Calculated properties

compound & symmetry & system & method & remark & ΔH$_f$ [eV/atom] \\
\hline
ZrV$_2$S & Cmcm & - & r2SCAN & - & -0.8 \\
Sc$_4$IrAu$_2$Zn & R-3m & - & r2SCAN & - & -0.8 \\
WCo$_3$Ni$_4$ & I4/mmm & - & MACE-MPA-0 (machine-learned potential) & - & 0.0 \\
Cr$_3$NiSi$_4$ & R3 & - & rMS-RPBEl & doubtful: it includes the strain energy of another functional's geometry & -0.2 \\
ordered Sc$_4$CNSe$_{1.5}$S$_{0.5}$ & C2/m & - & r2SCAN & - & -1.7 \\
BiNiO$_3$ & R3c & - & r2SCAN & - & -1.1 \\
FeCo$_3$ & P-6m2 & - & PBEsol & - & 0.1 \\
Be$_2$Hg$_3$S$_4$Se & Imm2 & - & PBEsol+D3(BJ) & doubtful: it includes the strain energy of another functional's geometry & -0.5 \\
TaPd5Si & P4/mmm & - & r2SCAN+D3(BJ)-ATM & - & -0.5 \\
ordered Mg$_{0.25}$Hg$_{0.75}$Te & Amm2 & - & PET-OMat-S (machine-learned potential) & - & -0.3 \\
ZnGaAlS$_4$ & I-4 & - & PBEsol & - & -0.9 \\
KPdF$_3$ & Pm-3m & - & PET-MAD-S 1.6 (machine-learned potential) & - & -2.1 \\
CoRuF$_6$ & P312 & - & PBEsol & - & -1.7 \\
Ti3Co3RuAl & C2221 & - & PET-OMat-S (machine-learned potential) & - & -0.6 \\
NaBiS$_2$ & R3m & R3m chemical order, 55% hetero-pairs & HSE06 & - & -0.7 \\
CuSnO$_2$ & Imma & - & LDA & not the ground state; doubtful: it includes the strain energy of another functional's geometry & -1.0 \\
PbSn$_2$CdTe$_4$ & Pmm2 & - & PET-OMAD-S (machine-learned potential) & - & -0.3 \\
Ti$_3$VO$_8$ & C222 & - & PBEsol & - & -3.0 \\
RbLiSiF$_6$ & P312 & - & HSE06 & - & -3.3 \\
TaMo$_6$Cr & Cm & - & PBEsol & - & 0.0 \\
Y$_4$AuAsSe$_2$ & P2/m & - & LDA & doubtful: it includes the strain energy of another functional's geometry & -1.6 \\
PdRu6Sn4 & P3m1 & - & GAM & doubtful: it includes the strain energy of another functional's geometry & 0.0 \\
CsCuC$_2$ & P4$_2$/mmc & - & PET-OMat-S+D3(BJ) (machine-learned potential) & - & 0.3 \\
Sr2TiPt4Ga3 & P-4m2 & - & PBEsol & - & -0.8 \\
ordered GeS$_{0.25}$Se$_{0.25}$Te$_{0.5}$ & C2/m & - & r2SCAN & - & 0.0 \\
ZnCoCr$_3$AlSe$_8$ & R3m & - & MACE-MPA-0 (machine-learned potential) & not the ground state & -0.5 \\
Ge$_2$HfCl$_7$F & Cm & - & LDA & doubtful: it includes the strain energy of another functional's geometry & -1.6 \\
SrMnHgGa2 & P4/mmm & - & PBEsol & - & -0.2 \\
PtGe4S3Te2 & I4mm & - & rSCAN & doubtful: it includes the strain energy of another functional's geometry & 0.0 \\
LaAu$_2$GaO$_4$ & C2/m & - & RPA@r2SCAN & - & -1.6 \\
Y$_4$NO$_3$ & Pm-3m & - & PBEsol & - & -2.7 \\
Zr$_6$MnSn$_2$ & P-62m & - & HSE06 & - & -0.2 \\